Within HSE06, Cr on Sn's site in rutile SnO2 (P42/mnm) (charge +2, spin 1, about C2v symmetry, nucleus: Sn with 6 O at 2.05 to 2.16 Å, 3.73 Å from the atom with the most spin, mean of 4 alike) (remark: the isotropic part lacks core polarization) is found to have an isotropic ¹¹⁹Sn hyperfine coupling constant A_iso of -23.0 MHz and an anisotropic ¹¹⁹Sn hyperfine coupling constant b (A∥ = a + 2b) of -1.37 MHz.
Within rev-vdW-DF2, Mo(NH)F4* + H* → Mo(NH)F3* + HF* on the Mo/N-terminated β-Mo2N(001) surface (remark: this method puts whole depositions too far uphill) is found to have a surface reaction energy ΔE, each adsorbate in its own cell of 1.03 eV.
An F atom (in ClF; bonded to Cl) of reacted ClF3 (split into ClF (on O) and 2 × F (on Hf)) on bare monoclinic HfO2(001) (coverage 0.95 per nm²) was studied in r2SCAN on r2SCAN+rVV10 geometries (remark: the surface is metastable, as it has a lower form; other products may be lower), where its ground-state q_Bader(F) equals -0.45 e.
Within RPBE ΔSCF on r2SCAN+rVV10 geometries, a C atom (in C6H18HfN3; bonded to 3 H and N; C-N 1.45 Å; one of 5 alike) of the adsorbed product of the step Hf(NMe2)4 → Hf(NMe2)3* + NMe2* on clean Ru(0001) surface (θ = 0.99 nm⁻²) (remark: not checked against measurements; the product may have lower forms; the hole is probably overscreened in this small cell; a charge-transfer final state, so the main line may lie higher) is found to have a core-level C 1s binding-energy shift (relative to C bonded to 3 H and N in gaseous Hf(NMe2)4, a mean over 8 such atoms, after adding the adsorbate-free surface's work function) of 0.36 eV.
Within r2SCAN, one boron atom introduced into the amorphous TiSi structure (in one cell, at the highest saddle of the easiest endless path, with nearby atoms Si 1.97, Si 1.98, Ti 2.14, Ti 2.15, Ti 2.45 Å away) (remark: a learned potential made the glass; no mode is imaginary here, as the unstable one also moves the host) is found to have a frequency of the lowest of three localized B vibrations with the host held fixed of 111 cm^-1, a middle of the three B normal-mode frequencies in a rigid host of 598 cm^-1 and a highest of the three B vibrational frequencies with host atoms fixed of 766 cm^-1.
Silicon substituting for arsenic neighboring a gallium antisite on the arsenic site in zinc blende AsGa (F-43m) (charge +1, spin 1, about Cs symmetry, nucleus: As with 4 Ga at 2.45 to 2.48 Å, 3.88 Å from the atom with the most spin, mean of 2 alike) was studied in DD-PBE0 on HSE06 geometries (remark: the ground state is unsure), where its quadrupole coupling constant e²qQ/h of ⁷⁵As equals 25.6 MHz and its Voronoi spin population of the atom equals 0.038 electrons.
Si-H bond oxidation by H2O2 with HCl in aqueous solution, SiH2(GeH3)-H cluster model of SiGe (concerted oxidation pathway, 3 extra explicit waters, 1 mol L⁻¹ pre-associated etchant) was studied in PBE0-D3(BJ)/SMD//B3LYP-D4 (remark: this method missed its lab check), where its Gibbs energy of activation at 25 °C taken as the largest increase from the reactants or any preceding minimum equals 118.8 kJ/mol and its log10 k (Eyring, per bond, k in s⁻¹, 25 °C, 1 M preassociated etchant) equals -8.0.
Within HSE06 ΔSCF on r2SCAN+rVV10 geometries, an S atom (bonded to 2 H, and to Ge of the surface) of intact adsorbed H2S on bare Ge(100), with buckled dimers (p(2×2)) (coverage 0.78 per nm²) (remark: its lab check passed, but had no case like this; less sure, as electrons probably drifted into a level that the hole pulls down) is found to have a BE(S 2p3/2) relative to E_vac of the surface prior to adsorption (single-line experimental calibration) of 169.28 eV.
Within rev-vdW-DF2, the reaction chd* → cyclo[CH2CHCHCHCHCH]* + H* on Mo(110) precovered with 1.8 CH2CHCHCH2 per nm² (1.12 nm² cell, chd: 1,3-cyclohexadiene) (remark: this method missed its lab check on clean surfaces' barriers; the layer has a lower arrangement that the search missed) is found to have a forward activation barrier from the adsorbed reactant of 0.19 eV and an E_TS(covered) − E_TS(clean), both relative to the gas phase of 0.22 eV.
Vanadium (V, which isn't a vacancy) on Ga's site in α-Ga2O3 (R-3c) (in the growth that favours it most, with chemical potentials relative to the elements of -2.21 eV for V and -0.7 eV for Ga) was studied in r2SCAN with HSE06 band edges (remark: not checked against measurements), where its charge-state +2 formation energy (E_F at the VB maximum) equals -4.99 eV, its charge-state +1 formation energy (E_F at the VB maximum) equals -2.74 eV, its charge-state 0 formation energy (E_F at the VB maximum) equals 0.26 eV, its charge-state -1 formation energy (E_F at the VB maximum) equals 4.94 eV and its formation energy with the Fermi level at midgap equals -0.42 eV.
Within CCSD(T) with measured sublimation enthalpies and rev-vdW-DF2's formation energy of the solid, the reaction Ni(Me-amd)2(g) + 4 SiH3Cl(g) → NiSi2(s) + 2 CH3NC(CH3)NCH2(g) + 2 SiCl2(g) + 7 H2(g) (Me-amd: N,N'-dimethylacetamidinate) is found to have an enthalpy of reaction at 298 K of 3.17 eV.
Within rev-vdW-DF2, the reaction Ir(CH2CHCH2)3* → Ir(CH2CHCH2)2(CH2CHCH)* + H* on Ir(211) precovered with 7.7 NH per nm² (1.82 nm² cell) (remark: the layer rearranges into a higher form than its reference, and a lower one may exist) is found to have a d(C–H) at the transition state for the bond being cleaved of 1.51 Å, an imaginary frequency of the transition state (magnitude, rigid slab) of 693 cm^-1, a total net Bader charge of the adsorbed species in the TS geometry of -0.46 e and a change in forward activation energy on including zero-point energy of -0.15 eV.
Within LAK with a full core hole on r2SCAN geometries, an O atom (neighbours Zn at 2.05 Å (which has 4 O), In at 2.15 Å (5 O), In at 2.16 Å (6 O), In at 2.41 Å (6 O); 2.56 Å from the defect) at an O vacancy (charge +2; the missing O was bonded to 3 In and 2 Zn; nearest metals In at 2.3 Å, Zn at 2.5 Å, In at 2.5 Å, Zn at 2.5 Å and In at 2.6 Å) in amorphous In-Ga-Zn oxide (In:Ga:Zn = 4:1:1) (1 eV broadening, energy scale calibrated to ZnO's measured peak) (remark: such values missed their lab check; a learned potential made the glass; includes a lasting rearrangement of the glass) is found to have an O K-edge absorption onset at a cross section of 0.25 Mb of 531.48 eV, an O K-edge XAS intensity-weighted average energy (IWAE, 528–548 eV) of 537.84 eV, an O K-edge NEXAFS peak position (1st of 2) of 534.3 eV and an energy of the 2nd of 2 maxima in the oxygen K-edge X-ray absorption spectrum of 538.2 eV.
rocksalt MgO with 2 Mg replaced by Be in a supercell of 16 formula units (-1% biaxially strained (001) film modeled by one SQS, P1 space group, pseudocubic axes chosen so that a ≤ b) was studied in r2SCAN+rVV10 (remark: this method missed its lab check; r2SCAN+rVV10 missed a lab check of how strain shifts anatase's soft mode), where its soft-mode fraction of the ionic dielectric constant along b equals 0.16.
Within r2SCAN-D4//ωB97X-D3(BJ), gas-phase ligand exchange between SiHI2CH3 and Al(CH3)3 to form SiI2(CH3)2 and AlH(CH3)2 (remark: not checked against measurements) is found to have a ΔH‡(298 K) relative to separated reactants on the singlet surface of 69.2 kJ/mol.
Scandium substituting for zirconium neighboring carbon substituting for oxygen in m-O2Zr (charge +1, spin 1, on the O site with 3 Zr at a mean 2.09 Å, about C1 symmetry, nucleus: O with 3 Zr at 2.04 to 2.13 Å, 2.74 Å from the atom with the most spin) was studied in r2SCAN on HSE06 geometries, where its e²qQ/h for ¹⁷O equals -0.54 MHz and its Voronoi spin population of the atom equals 0.047 electrons.
The reaction O-Zr(NMe2)3* + O3 → O-Zr(NMe2)2(NMeCH2-OOOH)* (oxidant's insertion; following O-H* + Zr(NMe2)4 → O-Zr(NMe2)3* + HNMe2; the grafted Zr is bonded to one O and one OH of the surface) on hydroxylated (101) surface of α-cristobalite SiO2, 4.9 OH nm⁻², all single silanols (A = 1.63 nm² per surface cell) was studied in HSE06-D3(BJ)//r2SCAN+rVV10 (remark: not checked against measurements; a higher saddle may lie on the way; a lower path may exist; a spin crossing wasn't calculated; one determinant describes ozone poorly; other bonds change too; the starting surface has a lower form), where its TS energy vs. separated reactants equals -0.54 eV and its backward reaction barrier equals 2.02 eV.
Within r2SCAN, an In atom (bonded to 6 O; 2.99 Å from the defect) at interstitial H (charge +1; as a hydroxyl; nearest metals In at 2.4 Å, In at 2.6 Å, In at 2.7 Å, In at 2.9 Å and In at 3.0 Å) in amorphous In2O3 (remark: not checked against measurements; a learned potential made the glass; without the cell's charged background, about 0.2 eV higher per unit of positive charge; with the core hole its sign may differ) is found to have an In 1s XPS binding energy shift (initial-state approximation) referenced to the mean of all In sites in the defect-free film of -0.21 eV and a change in the atom's initial-state In 1s binding energy on introducing the defect of 0.06 eV.
Within HSE06, interstitial H (charge 0; as H on metal; nearest metals Zn at 1.7 Å, In at 1.9 Å, Ga at 2.8 Å, Zn at 2.8 Å and In at 2.9 Å) in amorphous form of InGaZnO4 (remark: not checked against measurements; a learned potential made the glass; the structure isn't a minimum in HSE06) is found to have a ΔE vs. mean of neighbouring charge states (positive if this form is never stable, hydride at -1 only) of 2.24 eV.
the formation of GeH4 and GeF3(OH) from HF and GeF2(OH)(GeH3) in aqueous solution (in pure water, 1 M undissociated molecules, continuum solvation only) was studied in LC-ωPBE-D3(BJ)/SMD//B3LYP-D4 (remark: checked against only a few measurements; the continuum hydrates HF too weakly), where its Δ_rG(25 °C) equals 9.7 kJ/mol.
The reaction Si-O + HBr → Si-Br + H-O of one molecule with one Si-O bond in fluorosilicate glass (SiOF) with 7% F (modelled as Si36F8O68) (at one 1.62 Å bond picked for a low transition state, with the attacked Si bonded to 1 F and 3 O, and the leaving O to 2 Si at an angle of 122° to the bond, in the product) was studied in r2SCAN+rVV10 (remark: the glass is a bond-switching model; the attacked bond doesn't fully break), where its interatomic distance from the attacked Si center to the leaving-group O equals 2.03 Å, its distance of the molecule's bromine atom from the attacked silicon atom equals 2.26 Å, its d(Br_molecule–H_transferred) equals 2.42 Å and its distance between the leaving O and the transferred H equals 0.97 Å.
Within r2SCAN+rVV10, PH3 adsorbed on bare Ag(111) (coverage 0.87 per nm², intact) (remark: this method missed its lab check) is found to have an adsorption energy E_ads (negative = exothermic) of -0.61 eV.
Within TASK on r2SCAN geometries, O-substituted InN (P63mc, N-site dopant fraction 6.25%, dopant concentration 2.0×10²¹ cm⁻³) (neutral dopants on a regular lattice, r2SCAN cell of the dopant-free crystal, SOC off) (remark: not checked against measurements) is found to have an E_F − E_C (rigid-band approximation, undoped host at the same electron concentration) of 2.061 eV and a Fermi-level DOS of the undoped crystal in the rigid-band approximation (RBA) at the same electron density n of 2.7e+21 per eV per cm³.
Phosphorus substituting for silicon in zircon (O4SiZr) (N↑ − N↓ equivalent to 1 μB at q = 0 and 0 μB at q = -1, higher-lying local minimum at q = 0) was studied in DD-r2SCAN (remark: one charge is never the lowest (negative U); it has rearranged away from the named sites; a lower electronic state was found; such values missed their lab check), where its Franck-Condon photoionization energy for electron release from charge -1 equals 5.25 eV and its photon energy of vertical emission on hole capture at charge -1, if radiative equals 2.43 eV.
Within r2SCAN ΔSCF on r2SCAN+rVV10 geometries, a C atom (in C8H24N4Ta; bonded to 3 H and N; one of 8 alike) of the adsorbed product of the step O-H* + Ta(NMe2)5 → O-Ta(NMe2)4* + HNMe2 on hydroxylated h-La2O3(0001) with 10.0 OH nm⁻² (θ = 0.83 nm⁻²) (remark: not checked against measurements; one of several forms of this termination; the surface is metastable, as it has a lower form; the product may have lower forms) is found to have an initial-state part of the C 1s shift (relative to C bonded to 3 H and N in gaseous Ta(NMe2)5) of -0.49 eV.
An O atom (bonded to 2 Ga and 1 Zn; to 3 Ga without the defect; 1.68 Å from the defect) at an O vacancy holding one H (charge -1; as H on metal; the missing O was bonded to 2 Ga; nearest metals Ga at 1.9 Å, Ga at 2.3 Å, Zn at 2.6 Å, Ga at 2.9 Å and Zn at 3.0 Å) in amorphous In-Ga-Zn oxide (In:Ga:Zn = 1:4:1) was studied in r2SCAN (remark: such values missed their lab check; a learned potential made the glass; metals trap two of the electrons, and in HSE06 such forms are almost never as stable as charge +1), where its C_Q(¹⁷O) equals 4.84 MHz and its asymmetry η_Q of the quadrupole coupling tensor equals 0.16.
Within DD-RSH-CAM, Ta on Ge's site in Ge4SeS3 (P-1) (an ordered alloy, on the 2i site with 3 S neighbours at a mean 2.44 Å) (remark: a charge may not be stable) is found to have a maximum stable charge state of 3 e and a lower end of the stable charge-state range of -2 e.
Within HSE06, an arsenic antisite on the boron site neighboring an arsenic antisite on the boron site in cubic AsB (F-43m) (lowest-energy configuration for each charge state) (remark: not checked against measurements) is found to have a defect level E(+1/0) − E_v, hydrostatic strain with ΔV/V₀ = -1.5% of 0.987 eV, a defect level E(+1/0) − E_v, hydrostatic strain with ΔV/V₀ = +1.5% of 0.994 eV, a CTL (+1/0) from the valence band edge at -1% strain, [110] uniaxial loading, most favourable orientation of 0.919 eV and a CTL (+1/0) from the valence band edge at +1% strain, [110] uniaxial loading, most favourable orientation of 0.952 eV.
the gas-phase ion-pair formation e⁻ + BMe2(CH2SiMe3) → BMe(CH2SiMe3)⁺ + CH3⁻ + e⁻ was studied in CCSD(T)//ωB97X-D3(BJ) (remark: not checked against measurements), where its 0 K thermochemical threshold energy equals 9.85 eV.
Ti on Si's site next to interstitial O in 4H-SiC (P63mc) (4H polytype, charge +1, spin 1/2, on the quasi-cubic site of Si, about Cs symmetry, nucleus: C with 1 O at 1.37 Å, 2 Si at 1.84 Å and 1 Ti at 2.35 Å, with the most spin) was studied in r2SCAN on HSE06 geometries, where its Voronoi spin population of the atom equals 0.538 electrons.
Within HSE06 at r2SCAN's lattice, zirconium substituting for aluminum neighboring nitrogen substituting for oxygen in alpha-Al2O3 (R-3c) (C1 geometry, q = 0) is found to have a ⟨d(N–Al)⟩ over 2 Al neighbors of the defect N of 1.861 Å.
The reaction HF(g) → HF(surface, split or whole) on reconstructed hydroxylated tetragonal SrTiO3(001), SrO-terminated, with OH bridging two Sr and lattice OH, after adsorbing 6.6 HF per nm² (surface area of 1.21 nm² per cell) was studied in HSE06//r2SCAN+rVV10 (remark: not checked against measurements; a rebuilt layer, which a real surface needn't reach), where its average ΔE of reaction over the coverage range from zero to the present coverage equals -1.40 eV and its mean differential reaction energy over the coverage step from 5.0 per nm² to this coverage equals -1.26 eV.